Calculated properties

Task: estimate the PBE0-D3(BJ)//ωB97X-D3(BJ) result for the gas-phase dissociative electron attachment e⁻ + AsEt3 → AsEt2⁻ + C2H5 (remark: not checked against measurements).
Answer: thermodynamic threshold (T = 0 K) 1.82 eV

Task: estimate the DFT-r2SCAN result for an O vacancy with added N near the interface of amorphous Al2O3 on amorphous InGaZnO4 (5.1 Å into the amorphous Al2O3 from interface 1) (remark: one site in one model; a nearby site is lower; a lower state of another sort isn't counted; a lower structure may be missing; not checked against measurements).
Answer: ΔE_pass relative to N2 molecules, E_F at mid-gap of a-InGaZnO4 (negative = exothermic) 2.14 eV and energy of reaction for passivation from NH3 with 3/2 H2 given off, Fermi energy at midgap of amorphous InGaZnO4 (negative = exothermic) 3.13 eV

Q: What does rev-vdW-DF2 with spin-orbit coupling give for a 4-monolayer WSe2 film stacked AbA, CaC, BcB, CbC from bottom to top (sites lettered from the bottom, anions in capitals) (remark: not checked against measurements)?
A: The valence band edge E_v(K) relative to the vacuum above the top surface is -4.979 eV, the VBM weight on layer 1 from the bottom is 99 %, the VBM weight on layer 2 from the bottom is 1 %, the VBM weight on layer 3 from the bottom is 0.00 %, the VBM weight on layer 4 from the bottom is 0.00 % and the conduction-band minimum (CBM) located 0.56 of the way from Γ to K, measured from the upper-surface vacuum level is -4.065 eV.

Q: What does r²SCAN+rVV10//rev-vdW-DF2 give for dissociation of adsorbed SiCl2I into SiCl2* and I* on Si-terminated TaSi2(10-12) (remark: the same calculation in rev-vdW-DF2 missed its lab check)?
A: The activation energy from the adsorbed reactant is 0.08 eV.

Q: What does r²SCAN+rVV10 give for the reaction H2(g) + Cl* → H* + HCl(g) (exchange with a surface group; the two bonds swap partners) at a surface C atom on otherwise H-terminated 4H-SiC(000-1) (a neighbouring C bears H, 0.98 nm² cell) (remark: not checked against measurements)?
A: The E_ads before reaction (negative = bound) is -0.05 eV, the net reaction energy including product desorption, from separated reactants to separated products is -0.68 eV, the product-complex energy relative to the separated reactants (products adsorbed, not yet desorbed) is -0.83 eV and the E_des of the gaseous product is 0.15 eV.

Task: estimate the r²SCAN+rVV10 result for the reaction P-O + NH3 → P-NH2 + H-O of one molecule with one P-O bond in PSG with a 1:8 P:Si atomic ratio (modeled as Si32P4O74) (at one 1.55 Å bond picked as typical, with the attacked P bonded to 4 O, and the leaving O to 1 P and 1 Si at an angle of 147° to the bond) (remark: this method missed its lab check on reaction energies; the glass is a bond-switching model).
Answer: energy of the product minus that of the free molecule plus the empty glass 0.53 eV

Task: estimate the r²SCAN on r²SCAN+rVV10 geometries result for one Kr atom in a-SiO2 with a low mass density (at one cell's lowest site, centred 3.49 Å from the nearest atom of the undisturbed glass, closest contact Kr to O 3.51 Å) (remark: not checked against measurements; the glass is a bond-switching model).
Answer: gas insertion energy E_ins (w.r.t. the free gas, negative for binding) -0.08 eV

Q: What does B2GP-PLYP-D3(BJ)//ωB97X-D3(BJ) give for gaseous RuCl3Br (name: bromotrichlororuthenium) (remark: not checked against measurements)?
A: The vertical detachment energy of the anion is 4.59 eV.

Q: What does DFT-PBEsol give for the band of the antisymmetric N-H stretch of weakly hydrogen-bonded NH2 bonded to Si (2 modes per cell) at the reacting site before the step N-H* + SiMe3Cl → N-SiMe3* + HCl on β-Si3N4(0001) with 6.0 NH2 and 6.0 NH per nm² (1.5 nm² cell) (remark: not checked against measurements; rough, from few k-points)?
A: The in-plane infrared intensity I_x + I_y per cell is 72 km/mol.

Q: What does PBE0-D3(BJ)/SMD//B3LYP-D4 give for the aqueous cleavage of the In-N bond of [In(OH)3-NH2]⁻ (a cluster model of InN in an alkali) by HF with H3O⁺ (3 further explicit waters, etchant at 1 mol/L, its parts already together, a path on which the metal first binds the new group) (remark: this method missed its lab check; includes the metal's uptake of water; the metal may hold too few waters)?
A: The complexation free energy at 25 °C (reactant complex minus separated reactants) is -159.5 kJ mol⁻¹, the G(TS1) − G(separated reactants) for In–F formation at 25 °C is -133.3 kJ mol⁻¹, the ΔG(INT) relative to isolated reactants (bond unbroken, new metal-bound group other than H₂O, T = 25 °C) is -164.3 kJ mol⁻¹, the Gibbs energy at 25 °C of the second transition state, where the indium–nitrogen bond breaks, referenced to infinitely separated reactants is -119.0 kJ mol⁻¹ and the Gibbs free energy change from the separated reactants to the product complex at 25 °C is -152.1 kJ mol⁻¹.

Task: estimate the HSE06 on r²SCAN geometries result for an O atom (bonded to 1 In, 1 Ga and 1 Zn at 1.87 to 2.03 Å) in amorphous mixed oxide of indium, gallium and zinc in the atomic proportions 1:2:1 (defect-free, quenched sample 3) (remark: such values missed their lab check; a learned potential made the glass).
Answer: NQCC C_Q for ¹⁷O 4.88 MHz

Task: estimate the LAK on r²SCAN geometries result for an O atom (neighbours Ga at 1.79 Å (which has 4 O), Zn at 1.93 Å (3 O), Zn at 1.96 Å (4 O); 3.35 Å from the defect) at an O vacancy (charge +1; the missing O was bonded to 4 Zn; nearest metals Zn at 1.9 Å, Zn at 1.9 Å, Zn at 2.1 Å, Zn at 2.8 Å and Ga at 3.3 Å) in a-Ga-Zn-O (cation ratio Ga:Zn = 1:1) (remark: a learned potential made the glass; this form is never the stable one in HSE06).
Answer: l = 0 component of the spin population in the atom's PAW augmentation sphere 0.005 electrons and p contribution to the atom's net spin in its projector augmented-wave (PAW) sphere 0.053 electrons

Task: estimate the DFT-r2SCAN result for a recoiling Mg atom in MgO (Fm-3m) (bonded to 6 O, 184-atom cell at 0 K, kicked about 3° off [211], 37° from pointing at a bonded neighbour, on a line that passes 1.1 Å from the O atom 3.5 Å ahead, one trajectory after a recoil of 56.3 eV) (remark: not checked against measurements).
Answer: total formation energy of the relaxed residual defects 10.05 eV

Q: What does LAK + Boltzmann transport with a constant mean free path give for YAuSn (P63mc, no. 186) (r2SCAN structure) (remark: not checked against measurements)?
A: The three-axis average of the transverse orbital MR at a field-mean free path product of 100 T nm is 1.8 %, the three-axis average of the transverse orbital MR at a field-mean free path product of 1000 T nm is 110 %, the orbital LMR at B × MFP = 100 T nm (mean of three axes) is 0.30 % and the orbital LMR at B × MFP = 1000 T nm (mean of three axes) is 8.5 %.

Q: What does harmonic transition-state theory on optB88-vdW//rev-vdW-DF2 give for the elementary step AlBr3* + * → AlBr2* + Br* on W(110) (remark: the same calculation in rev-vdW-DF2 missed its lab check on barriers)?
A: The log₁₀ of the surface reaction probability per collision from the gas phase at 300 °C is 0.0.

Task: estimate the PBEsol (partly with r²SCAN force constants) + T-matrix and Boltzmann transport result for As on Zn's site in wurtzite ZnO (P63mc) (charge +1, no free-carrier scattering, 1e20 defects/cm³, averaged over directions) (remark: the same calculation in r2SCAN missed its lab check on dopants that give free carriers; the defect's scattering is probably a little low; rough, as an atom is too loosely held to be harmonic; rough, as it relaxed to another structure than r2SCAN's; that move may be an artifact of one k-point).
Answer: lattice thermal conductivity at 300 K with defect scattering from force-constant changes only 17.6 W/m-K

Task: estimate the DD-PBE0 result for chlorine substituting for oxygen in amorphous InGaZnO4 generated with a cooling rate of 270 K/ps (at an O site originally bonded to Ga at 1.90 Å, Ga at 2.04 Å, In at 2.12 Å, In at 2.30 Å, Fermi level at the conduction band minimum, against ½Cl2 and ½O2) (remark: a learned potential made the glass; not checked against measurements; one site in one model; includes a lasting rearrangement of the glass).
Answer: defect formation energy E^f[X^q] for q = +1 2.66 eV

Q: What does DFT-PBEsol give for tetragonal (P42/nmc) Hf0.5Zr0.5O2:Ga with Ga at a cation-site fraction of 6.25% and compensating V_O at an O-site fraction of 1.56% (clamped to the polar phase's (111) plane at +3% biaxial strain, in its own lowest orientation, one quasi-random Hf15Zr15Ga2O63 cell) (remark: the same calculation in r2SCAN+rVV10 missed its lab check; the tetragonal cell is distorted, and is tetragonal only on average)?
A: The mean static dielectric constant at fixed strain is 44.0, the out-of-plane static dielectric constant (constant strain, fourfold axis ~55° from the surface normal) is 33.4, the smallest principal static relative permittivity, strain-clamped is 19.8, the middle eigenvalue of the static dielectric tensor at fixed strain is 37.4 and the highest principal static relative permittivity at constant strain is 74.6.

Q: What does DFT-HSE06 give for a substitutional nitrogen impurity at the oxygen site (N_O) in monoclinic HfO2 (P21/c, no. 14) (in its lowest form at each charge) (remark: an unsure charge correction; not checked against measurements)?
A: The relaxation volume ΔV_rel of the +4 charge state, Fermi energy at the valence band edge is 8.8 Å3 and the relaxation volume of the defect with charge +4, electron chemical potential at the CBM is 9.0 Å3.

Q: What does PBEsol + Boltzmann transport with a constant mean free path give for PdSn (Pnma, no. 62) (r2SCAN structure, axes b < a < c) (remark: the same calculation in r2SCAN missed its lab check; a component's sign depends on the scattering that is assumed)?
A: The ordinary R_H (B ∥ a, B → 0, 295 K) is 0.211 ×10⁻¹⁰ m³/C, the weak-field ordinary Hall coefficient at 295 K with the magnetic field along the b axis is -4.43 ×10⁻¹⁰ m³/C, the low-field ordinary Hall coefficient R_H at 295 K for B ∥ c is -0.309 ×10⁻¹⁰ m³/C and the ordinary ⟨R_H⟩ (295 K, B → 0, orientation average) is -1.51 ×10⁻¹⁰ m³/C.

Task: estimate the ωB97M-V//ωB97X-D3(BJ) result for gaseous MoCpH(CO)2 (name: dicarbonyl(cyclopentadienyl)hydridomolybdenum).
Answer: molybdenum 4d content of the orbital containing the added electron in the relaxed negative ion 61 %, carbon 2p content of the orbital containing the added electron in the relaxed negative ion 19 %, oxygen 2p content of the orbital containing the added electron in the relaxed negative ion 17 % and RMS orbital radius of the additional electron in the relaxed negative ion 1.8 Å

Q: What does DFT-HSE06 give for Zr-substitutional Mn in freestanding ML 1T-ZrSe2 (remark: a hybrid suits the metal reservoir poorly; not checked against measurements)?
A: The formation energy when neutral (from α-Mn and hcp Zr) is 3.33 eV.

Task: estimate the DFT-r2SCAN result for Al (Fm-3m, no. 225) (in tension along [210], other stresses relaxed).
Answer: lowest phonon frequency at 10% tensile strain (small-supercell wavevectors, translational modes excluded, negative if imaginary) 1.54 THz

Q: What does HSE06+rVV10 on r²SCAN+rVV10 geometries give for one Pd atom on free-standing graphene with a 555-777 divacancy (remark: the same calculation in r2SCAN+rVV10 missed its lab check)?
A: The binding energy at the most stable site, relative to the free atom (positive = bound) is 1.94 eV, the ΔE_TS for atom permeation, referenced to the gas-phase atom is 3.23 eV, the energy at the global minimum site vs. adatom on the pristine sheet is -0.75 eV and the transition-state energy for passing through the sheet, relative to an adatom on the pristine sheet is 4.42 eV.